Computed values

compound	symmetry	case	method	remark	result
AlAs	No. 216	Cu_Al substitutional defect at a 90° Shockley partial with As core, Burgers vector 1/6⟨112⟩, line along ⟨110⟩, glide plane (111), core structure: glide set, with the double-period reconstruction, one defect per 16.1 Å of line	HSE06 on r²SCAN geometries	the same calculation in r2SCAN missed its lab check in Si; includes the potential of a charged line, which depends on the cell	segregation energy from the bulk (charge state -1) to the dislocation core (charge state -2), Fermi level at mid-gap, sign chosen so that positive means attraction 1.40 eV; Eb to the dislocation (q = -1, Eb > 0 attractive) 0.15 eV; Eb to the dislocation (q = -2, Eb > 0 attractive) 1.40 eV
SiC	No. 216	Be_Si substitutional defect at a 90° Shockley partial with C core, Burgers vector 1/6⟨112⟩, line along ⟨110⟩, glide plane (111), core structure: glide set, with the double-period reconstruction, one defect per 12.3 Å of line	r2SCAN	this method missed its lab check in Si	binding energy to the dislocation (positive = attractive) at a Fermi level 0.52 eV above the VBM 1.41 eV; binding energy to the dislocation (positive = attractive) at a Fermi level 1.72 eV above the VBM 0.37 eV
AlN	No. 186	Ni_Al at an (a+c)-type threading mixed dislocation, Burgers vector b = 1/3⟨11-23⟩, ξ ∥ [0001], glide plane (1-100), most stable core structure found, defect spacing of 10.0 Å along the dislocation line	HSE06 on r²SCAN geometries	the same calculation in r2SCAN missed its lab check in Si; may not be converged with the cell's size	Eb to the dislocation (q = -1, Eb > 0 attractive) 1.69 eV; Eb to the dislocation (q = 0, Eb > 0 attractive) 1.77 eV; Eb to the dislocation (q = -2, Eb > 0 attractive) 2.94 eV
Si	Fd-3m	interstitial K at the 90° Shockley partial, Burgers vector 1/6⟨112⟩, line along ⟨110⟩, glide plane (111), core structure: glide set, with the single-period reconstruction, one defect per 15.4 Å of line	r2SCAN	this method missed its lab check; the clean core has a lower form, which was corrected for	binding energy to the dislocation (positive = attractive) at a Fermi level 0.08 eV above the VBM 2.91 eV; binding energy to the dislocation (positive = attractive) at a Fermi level 0.59 eV above the VBM 2.86 eV
Ag	No. 225	substitutional Re (Ag site) at the 1/2⟨110⟩ dislocation of edge character, b = 1/2⟨110⟩, ξ ∥ ⟨112⟩, (111) glide plane, defect repeated periodically every 9.9 Å along the line	RPBE on PBEsol geometries	the same calculation in r2SCAN missed its lab check; relaxed with another moment than this method's; only the best place tried, as it's hardly bound or is repelled	binding energy to the dislocation (positive = attractive) -0.03 eV
GaN	P63mc	S on N's site at the threading edge (a-type) dislocation, Burgers vector 1/3⟨11-20⟩, line along [0001], glide plane (1-100), core structure: 8 ring, one defect per 10.4 Å of line	dielectric-dependent r²SCAN hybrid on r²SCAN geometries	the same calculation in r2SCAN missed its lab check in Si; the clean core has a lower form, which was corrected for; the core shifts or is rebuilt, so it depends on the defects' spacing	Eb to the dislocation (q = +1, Eb > 0 attractive) 2.00 eV
GaAs	No. 216	Sn_Ga substitutional defect at a 90° Shockley partial with As core, Burgers vector 1/6⟨112⟩, line along ⟨110⟩, glide plane (111), core structure: glide set, with the double-period reconstruction, one defect per 16.0 Å of line	HSE06 on r²SCAN geometries	the same calculation in r2SCAN missed its lab check in Si; includes the potential of a charged line, which depends on the cell	segregation energy from the bulk (charge state +1) to the dislocation core (charge state -1), Fermi level at mid-gap, sign chosen so that positive means attraction -0.08 eV; Eb to the dislocation (q = +1, Eb > 0 attractive) -0.12 eV
ZnSe	F-43m	Fe on Zn's site at the Se core of the 30° Shockley partial, Burgers vector 1/6⟨112⟩, line along ⟨110⟩, glide plane (111), lowest core structure found, one defect per 16.0 Å of line	r2SCAN	this method missed its lab check in Si	Eb to the dislocation (q = 0, Eb > 0 attractive) 0.15 eV; Eb to the dislocation (q = +1, Eb > 0 attractive) 0.81 eV
InP	No. 216	Mn substituting for In at the P core of the Lomer edge dislocation, Burgers vector 1/2⟨110⟩, line along ⟨110⟩, glide plane (001), core structure: 5/7 ring, one defect per 16.7 Å of line	HSE06 on r²SCAN geometries	the same calculation in r2SCAN missed its lab check in Si; includes the potential of a charged line, which depends on the cell; the crystal between the cell's cores is strongly sheared	binding energy to the dislocation (positive = attractive) at a Fermi level 0.44 eV above the VBM 0.52 eV; binding energy to the dislocation (positive = attractive) at a Fermi level 0.91 eV above the VBM 0.52 eV
GaSb	F-43m	interstitial H at the Sb core of the 90° Shockley partial, Burgers vector 1/6⟨112⟩, line along ⟨110⟩, glide plane (111), core structure: glide set, with the double-period reconstruction, one defect per 17.3 Å of line	HSE06 on r²SCAN geometries	the same calculation in r2SCAN missed its lab check in Si; includes the potential of a charged line, which depends on the cell; an electronic state is unsure	segregation energy from the bulk (charge state +1) to the dislocation core (charge state -1), Fermi level at mid-gap, sign chosen so that positive means attraction 0.99 eV; Eb to the dislocation (q = -1, Eb > 0 attractive) 1.20 eV
GaP	No. 216	zinc on the gallium sublattice at the Ga-core 30° Shockley partial dislocation, Burgers vector 1/6⟨112⟩, line along ⟨110⟩, glide plane (111), core structure: glide set, with its core atoms paired along the line, one defect per 15.4 Å of line	HSE06 on r²SCAN geometries	the same calculation in r2SCAN missed its lab check in Si; only the best place tried, as it's hardly bound or is repelled; includes the potential of a charged line, which depends on the cell	segregation energy from the bulk (charge state -1) to the dislocation core (charge state +1), Fermi level at mid-gap, sign chosen so that positive means attraction 0.19 eV
Ta	No. 229	He on an interstitial site at the 1/2⟨111⟩ dislocation of screw character, b = 1/2⟨111⟩, ξ ∥ ⟨111⟩, defect repeated periodically every 8.5 Å along the line	PBEsol	the same calculation in r2SCAN missed its lab check	binding energy to the dislocation (positive = attractive) 0.03 eV
ZnO	No. 186	substitutional N on the O site at a pure-edge threading dislocation (b = a), Burgers vector 1/3⟨11-20⟩, line along [0001], glide plane (1-100), core structure: 8 ring, one defect per 10.4 Å of line	r2SCAN	this method missed its lab check in Si	segregation energy from the bulk (charge state 0) to the dislocation core (charge state -1), Fermi level at mid-gap, sign chosen so that positive means attraction 0.70 eV; Eb to the dislocation (q = +1, Eb > 0 attractive) 0.64 eV; Eb to the dislocation (q = 0, Eb > 0 attractive) 0.41 eV; Eb to the dislocation (q = -1, Eb > 0 attractive) 0.71 eV